compound & space group & functional & remark & formation enthalpy [eV atom⁻¹] \\
\hline
ScGeNO2 & Imma & r²SCAN & - & -1.9 \\
SrAuSi & Pmma & PBEsol & - & -0.6 \\
CsRbPdH₄ & P-4n2 & optB86b-vdW & - & -0.3 \\
Li2LaBiTe4 & P2/m & SCAN & doubtful: it includes the strain energy of another functional's geometry & -1.0 \\
SnGe₃ & Imm2 & vdW-DF3-opt1 & - & 0.1 \\
Sc₂SiGeS₆ & R3 & rVV10 & - & -1.3 \\
RbMgP & P4/nmm & r²SCAN & - & -0.8 \\
RaSrSeTe & R3m & PET-MAD-S 1.6 (machine-learned potential) & - & -2.1 \\
Nb₁₀MnRe & I4/mmm & HSE06 & - & 0.0 \\
MgSnSeO₆ & P312 & r²SCAN & - & -1.5 \\
AlYSn₂ & I4/mmm & HSE06 & - & -0.4 \\
Cr3Si-type Nb₃Rh & - & r²SCAN & - & -0.3 \\
HfTaGe & Ima2 & r²SCAN+D3(BJ)-ATM+SOC & - & -0.6 \\
Pb₃ZnSTeSe₂ & Amm2 & r²SCAN & - & -0.6 \\
GeSi₄C₅ & R3m & r²SCAN & - & -0.2 \\
KCuSe & P63/mmc & OFR2 & - & -0.7 \\
LiAuP₂ & C2/m & PBEsol & - & -0.3 \\
SrAgZnGe2 & I-4m2 & optPBE-vdW & - & -0.4 \\
WMoSi₄ & P4/nmm & PET-OMat-S (machine-learned potential) & - & -0.4 \\
Ti₃HfCu₂ & P4/mmm & r²SCAN & - & 0.0 \\
HfSiS4 & I41/amd & r²SCAN+D3(BJ) & - & -1.3 \\
HfAl₅ & Cmmm & HSE06 & - & -0.2 \\
Sr₂YAgSe₄ & P2/m & vdW-DF-cx & - & -1.7 \\
PdCuSc2 & Fm-3m & rSCAN & - & -0.6 \\